formula; space group; case; functional; remark; result
CoTi2S4; C2/m; (001) surface, 10.2 Å film; r²SCAN+rVV10; -; γ_surf 1.92 J m-2
Sc2Zr2O7; C2/m; (010) slab, film thickness 8.9 Å; rSCAN; -; ionization potential (IP) 7.18 eV
MgAu6Ag; P-6m2; lithium-for-gold substitution (site 2 of 2), 1 out of 18; MS2; -; near-Fermi-level density of states (DOS, window half-width ≈ 0.4 eV) 0.294 states/eV per atom
La2ZrO5; Cmcm; yttrium-for-lanthanum substitution, 1 out of 8; HISS; -; "calculated width of the largest electronic gap close to EF 5.862 eV; calculated energy gap between occupied and unoccupied states 5.862 eV"
Al2SiSe; I-42d; -; DFT (PBEsol); -; "directionally averaged hole effective mass (harmonic mean) 0.556 m0; shear modulus (VRH average) 31.25 GPa; aggregate Young's modulus Y (VRH) 80.48 GPa; stiffness matrix element C11 89.52 GPa; stiffness matrix element C12 51.48 GPa; stiffness matrix element C13 47.84 GPa"
TiGaAl; I41/amd; -; DFT (LDA); -; near-Fermi-level density of states (DOS, window half-width ≈ 0.4 eV) 0.454 states/eV per atom
Sc5SiSe4; I4/m; -; HSE12s; -; average volume per atom 20.3 A^3/atom
Y3PtGa3; P-1; Ge substituting for Ga (next to 1 Ga and 3 Pt), 1 in 12; HSE12; -; near-Fermi-level density of states (DOS, window half-width ≈ 0.4 eV) 0.347 states/eV per atom
Al2GaB3N6; P31m; -; PET-OMat-S (machine-learned potential); -; "longitudinal sound speed in the polycrystalline material 10.23 km/s; shear sound speed (polycrystalline) 5.756 km/s; Debye temperature ΘD from the average sound velocity 934.2 K"
Sc4P3S; Cmmm; -; PET-MAD-S 1.6 (machine-learned potential); -; Debye temperature ΘD from the average sound velocity 544.6 K
IrCo; Pnma; (001) slab, film thickness 10.3 Å; hybrid DFT (HSE06); doubtful: it includes the strain energy of another functional's geometry; γ_surf 1.74 J m-2
NaCaP; F-43m; (110) slab, film thickness 4.7 Å; optB88-vdW; doubtful: it includes the strain energy of another functional's geometry; γ_surf 0.67 J m-2